DFT results

According to r2SCAN + harmonic transition-state theory, interstitial sulfur diffusion in ruthenium monosilicide in Pm-3m, No. 221 (exposed to S2 at 1 bar, extrapolated from infinite dilution, ignoring compound formation) (remark: not checked against measurements; the small cell strains the interstitial, raising its energy; the small cell strains the saddle, raising its energy) has a log10 permeability in atoms/(m·s) at 100 °C of -80.1, a log10 permeability in atoms/(m·s) at 400 °C of -36.6 and a log10 permeability in atoms/(m·s) at 800 °C of -16.4.
According to r2SCAN, an interstitial Cu atom in organosilicate glass (SiCOH) with one methyl per three Si atoms (defect charge 0, ensemble average over cells) (remark: the glass is a bond-switching model) has a Bader charge of copper (Cu) at the beginning of the diffusion hop of 0.25 e, an initial-state total magnetic moment for migration of 1 Bohr magnetons, a d_min(Cu–X), X = any atom, migration initial state of 1.90 angstrom and a distortion energy of the amorphous matrix in the initial state of migration of 1.65 eV.
At the rev-vdW-DF2 level, SiClOC(CH3)(CHC(CH3)(O))(ads) → SiOC(CH3)(CHC(CH3)(O))(ads) + Cl(ads) on NiSi(111) (Ni/Si-terminated) (remark: this method missed its lab check) shows a forward activation barrier from the adsorbed reactant of 0.69 eV.
At the ωB97M-V//PBE0-D3(BJ) level, the gas-phase reaction [Nb(OEt)5]2 → 2 Nb(OEt)5 (remark: not checked against measurements) shows a dissociation enthalpy at 298 K of 157.2 kJ mol⁻¹, a ΔG (298 K, 1 bar) of 81 kJ mol⁻¹, a ΔG (500 K, 1 bar) of 31 kJ mol⁻¹ and a ΔG (700 K, 1 bar) of -18 kJ mol⁻¹.
At the binary-encounter-Bethe (BEB) theory on Hartree-Fock orbitals with an ωB97M-V threshold level, gaseous PtHMe3 (name: hydridotrimethylplatinum) (remark: not checked against measurements; Hartree-Fock's electronic state may differ from DFT's) shows a Maxwellian-averaged ionization rate coefficient at an electron temperature of 2 eV of 4.9e-16 m³/s, a Maxwellian-averaged ionization rate coefficient at an electron temperature of 3 eV of 3.4e-15 m³/s, a Maxwellian-averaged ionization rate coefficient at an electron temperature of 5 eV of 2.1e-14 m³/s and a Maxwellian-averaged ionization rate coefficient at an electron temperature of 10 eV of 1.1e-13 m³/s.
At the rev-vdW-DF2 level, CdMe2 adsorbed on bare Cu(111) (adsorbed as the whole molecule, 1.14 per square nanometre) (remark: the same calculation in r2SCAN+rVV10 missed its lab check; at best metastable, as a reacted form is lower in r2SCAN+rVV10) shows an adsorption energy (negative if bound) of -0.58 eV.
At the RPBE//r2SCAN+rVV10 level, the reaction Zr* + 4 F* + 2 H(Me2amd)(g) → ZrF2(Me2amd)2(g) + 2 HF(g) (Me2amd = N,N'-dimethylacetamidinate) at the added Zr atom (originally bonded to 6 F) on β-ZrF4(100) with one additional formula unit of ZrF4 (1.54 nm² supercell) (remark: r2SCAN+rVV10 missed its lab check on which materials etch) shows a total reaction energy per atom removed of 1.21 eV.
According to r2SCAN, chromium in an interstitial position in CuAu-I GaAlAs2 (ordered alloy) (remark: a lower state may be missing) has a number of unpaired electrons per defect of charge +1 of 5, a number of unpaired electrons per defect of charge 0 of 4, a μ_Cr in the PAW sphere at defect charge state q = +1 of 3.55 Bohr magnetons and a μ_Cr in the PAW sphere at defect charge state q = 0 of 3.34 Bohr magnetons.
According to r2SCAN, tantalum nitride in P-6m2, No. 187 (structure type WC, uniaxial strain ⊥ (0001), laterally clamped) has a small-strain longitudinal modulus of 864 GPa.
According to RPBE//r2SCAN+rVV10, the reaction H(g) + F* → HF(g) (abstraction by a radical) at a surface C atom on otherwise H-covered 4H-SiC(000-1) (a neighbouring C bears H, 0.98 nm² cell) (remark: not checked against measurements) has an E_ads before reaction (negative = bound) of 0.06 eV, an overall reaction energy ΔE (isolated reactants → isolated products) of -1.76 eV, a ΔE (separated reactants → adsorbed products, before desorption) of -2.04 eV and a desorption energy of the gas-phase product of 0.27 eV.
According to DD-PBE0 on HSE06 geometries, a pair made of a missing oxygen atom and a missing zinc atom in IGZO in P2/m, No. 10 (Ga and Zn ordered in rows, charge +1, spin 1/2, on the O site with 2 Ga and 2 Zn at a mean 1.99 Å, about C1 symmetry, nucleus: Ga with 4 O at 1.84 to 1.96 Å, 3.84 Å from the atom with the most spin) (remark: the isotropic part lacks core polarization) has a gallium-69 contact hyperfine constant of -8.82 MHz and an axial hyperfine coupling constant b of ⁶⁹Ga (with A∥ = a + 2b) of 0.23 MHz.
According to HSE06, wurtzite Al0.83Sc0.17N with La on 12.5% of the cation sites (stress-free, one quasi-random Al34Sc8La6N48 cell) (remark: the same calculation in r2SCAN+rVV10 missed its lab check) has an ion-clamped dielectric constant perpendicular to c of 5.01 and an ε_∞,∥ of 5.17.
At the ωB97M-V//ωB97X-D3(BJ) level, gaseous TaF5(OH2) (name: aquapentafluorotantalum) shows a Ta 5d character of the excess-electron orbital in the relaxed anion of 69 %, a F 2p character of the excess-electron orbital in the relaxed anion of 17 %, a Ta 6s character of the excess-electron orbital in the relaxed anion of 4 %, a fraction of the relaxed anion's excess-electron orbital outside the occupied free-atom shells of 8 % and a r_rms of the extra electron's orbital in the relaxed anion of 1.4 angstrom.
According to RPBE//r2SCAN+rVV10, the removal of one surface atom as HfF4(g) on rearranged form of amorphous HfO2 with F, after adsorbing 6.7 HF per nm² (1.20 nm² cell) (remark: not checked against measurements; a rebuilt layer, which a real surface needn't reach; an upper bound; one patch of a glass that a learned potential made) has a removal energy at the easiest site found, with any ligands taken from the surface of 0.80 eV.
At the RPBE//rev-vdW-DF2 level, the reaction SiFN(CH3)2* → SiN(CH3)2* + F* on Si-terminated PtSi(011) (axes b < a < c) (remark: not checked against measurements) shows a reaction energy at infinite separation of the adsorbed species of -0.29 eV.
At the B2GP-PLYP-D3(BJ)//ωB97X-D3(BJ) level, the gas-phase dissociative ionization e⁻ + SeCl(NHMe) → SeCl + NHMe⁺ (rearranged) + 2 e⁻ (remark: not checked against measurements) shows a minimum energy thermochemically required for the reaction at 0 K of 8.44 eV.
At the PBEsol level, the band of the rock of CH3 bonded to Si (the highest in wavenumber of 3 such; 2 modes per cell) at the reacting site after the step O-H* + SiMe3(NMe2) → O-SiMe2(NMe2)* + CH4 on amorphous SiO2 with 4.1 OH per nm² (1.5 nm² cell) (remark: not checked against measurements; one small patch, and a learned potential made the glass; the product may have lower forms) shows an out-of-plane IR intensity per cell of 32 km/mol.
According to HSE06 on r2SCAN+rVV10 geometries, wurtzite GaN containing 8.33 at.% indium relative to total cations (σ = 0, Ga44In4N48 SQS (one configuration), lowest path found for P reversal of 48 f.u., no constraint on the path) has a calculated bandgap (at the transition state) of 2.79 eV.
According to PBE0-D3(BJ), the gas-phase reaction TaHF4 → TaHF3 + F has a Ta-F bond length to the leaving ligand in the reactant of 1.866 angstrom, a total Wiberg-Mayer bond index to the leaving ligand of 0.83, a relaxed force constant of the bond that breaks of 464 N/m, a QTAIM charge of the leaving ligand in the reactant of -0.67 e and an electronic bond dissociation energy without fragment relaxation of 641 kJ mol⁻¹.
According to rev-vdW-DF2, the MoBr(a) → Mo(a) + Br(a) dissociation step on the Si-terminated Mo3Si(110) facet (remark: this method puts whole depositions too far uphill) has a reaction energy at infinite separation of the adsorbed species of 0.85 eV.
At the r2SCAN ΔSCF on r2SCAN+rVV10 geometries level, a C atom (bonded to 3 H and C; one of 2 alike) of intact adsorbed iPrOH on CoSi2(111) without adsorbates, its outer trilayer consisting of one Co plane between two Si planes (θ = 0.91 nm⁻²) (remark: its lab check passed, but had no case like this; the hole is probably overscreened in this small cell) shows a C 1s core-level binding energy relative to E_F (calibrated against one experimental peak) of 285.47 eV.
According to TASK on r2SCAN geometries, 3C-SiC (F-43m) with Bi on 0.926% of the C sites (4.5×10²⁰ cm⁻³) (periodic array of neutral dopants, at the undoped r2SCAN lattice, no spin-orbit coupling) (remark: the same calculation in HSE06 missed its lab check) has a calculated band gap change of the undoped host at the same electron concentration in a jellium background of -0.014 eV, an optical mass of the pristine host at the same free-electron density with compensating jellium of 0.308 m_0 and a bare free-carrier plasmon energy of the impurity-free host with the same number of added electrons in jellium of 1.42 eV.
At the r2SCAN-D4//ωB97X-D3(BJ) level, the gas-phase dissociation AlCl2(NMe3) → AlCl2 + NMe3 (remark: not checked against measurements) shows a BDE at 0 K of 1.41 eV.
According to a collision-limit estimate on ωB97M(2)//PBE0-D3(BJ), the gas-phase reaction [Mg(nPr)2]2 → 2 Mg(nPr)2 (remark: not checked against measurements) has an upper bound on log10(k∞/s⁻¹) at 200 °C of 7.9, an upper bound on log10(k∞/s⁻¹) at 300 °C of 10.1 and an upper bound on log10(k∞/s⁻¹) at 400 °C of 11.6.
At the rev-vdW-DF2//r2SCAN+rVV10 level, the reaction MoO2Br2 → MoO2Br* + Br* on a-MoO3 surface (4.1 OH nm⁻²) representing the native oxide of molybdenum (surface cell area 1.46 nm²) (remark: not checked against measurements; one patch of a glass that a learned potential made) shows an energy of the adsorbed products relative to the separated reactants of -0.53 eV.
According to rev-vdW-DF2, an adlayer of NH on Si/Ti-terminated C54-TiSi2(131) (axes a < b < c) (1.11 nm² cell) has a work function for an areal density of 7.2 adsorbates per nm² of 3.22 eV, a layer-averaged Bader charge of the adsorbates at a surface density of 7.2 nm⁻² of -1.39 e, a work function for an areal density of 9.0 adsorbates per nm² of 2.80 eV and a layer-averaged Bader charge of the adsorbates at a surface density of 9.0 nm⁻² of -1.44 e.
According to harmonic transition-state theory on optB88-vdW//rev-vdW-DF2, SiHCl3* → SiCl3* + H* on O-precovered Co/Si-terminated CoSi(100) (7.7 O/nm²) (supercell area of 1.17 nm²) (remark: the same calculation in rev-vdW-DF2 missed its lab check on clean surfaces' barriers; the layer has a lower arrangement that the search missed; the surface itself rearranges; counts from the reactant's rearranged layer; the barrier may be too low, as DFT didn't follow the whole path) has a decadic logarithm of the reactive sticking coefficient at 300 °C in the absence of blocking by the layer of -0.1.
According to r2SCAN + Boltzmann transport with a constant mean free path, YRh2Si in P63/mmc, No. 194 (cell and coordinates from the r²SCAN meta-GGA) (remark: not checked against measurements) has a transverse ordinary magnetoresistance Δρ/ρ_0 (three-axis mean, B × mean free path = 100 T·nm) of 5.9 %, a transverse ordinary magnetoresistance Δρ/ρ_0 (three-axis mean, B × mean free path = 1000 T·nm) of 93 %, a longitudinal orbital MR ratio [ρ(B) − ρ(0)]/ρ(0) at Bℓ = 100 T nm, three-axis mean of 3.0 % and a longitudinal orbital MR ratio [ρ(B) − ρ(0)]/ρ(0) at Bℓ = 1000 T nm, three-axis mean of 29 %.
According to r2SCAN, a pair made of lithium incorporated on the gallium sublattice and lithium incorporated on the gallium sublattice in β-gallium oxide (ground-state structure at each charge state q) (remark: the pair may not be bound; the supercell may bias an open shell's anisotropy; not checked against measurements) has a rate of change of the formation energy with equibiaxial tensile strain in (001), charge -3, Fermi level at the top of the valence band of -97 meV/% and a rate of change of formation energy with axial tensile strain, stress applied along [100] only, charge -3, electron chemical potential at the valence band maximum of -32 meV/%.
At the rev-vdW-DF2//r2SCAN+rVV10 level, Sn(NMe2)4 adsorbed on AlN(0001), with NH2 on three in four of the top Al atoms and NH3 on the rest (adsorbed as the whole molecule, 1.00 per square nanometre) (remark: not checked against measurements; the slab has an unscreened polarization field) shows an adsorption energy (negative if bound) of -0.63 eV.
According to rev-vdW-DF2, Al(CH3CH(CH2)CH3)3 adsorbed on Al/Co-terminated CoAl(110) (remark: this method missed its lab check on binding energies; some starts fell apart, so it may be short-lived) has an adsorption free energy in the harmonic approximation at 200 °C and 10 Pa of -0.42 eV, an adsorption free energy in the harmonic approximation at 300 °C and 10 Pa of -0.11 eV and an adsorption free energy in the harmonic approximation at 400 °C and 10 Pa of 0.20 eV.
At the PBEsol on rescaled r2SCAN geometries level, an unsupported (110) film with a thickness of 0.45 nm, made of tungsten disilicide in I4/mmm, No. 139 (2 ML, T = 300 K, I ∥ [1-10]) (remark: not checked against measurements) shows a Sharvin conductance per unit width with E_F shifted by -0.2 eV of 3.75 G₀/nm, a Sharvin conductance per unit width with E_F shifted by -0.1 eV of 2.84 G₀/nm, a Sharvin conductance per unit width with E_F shifted by +0.1 eV of 5.14 G₀/nm and a Sharvin conductance per unit width with E_F shifted by +0.2 eV of 4.68 G₀/nm.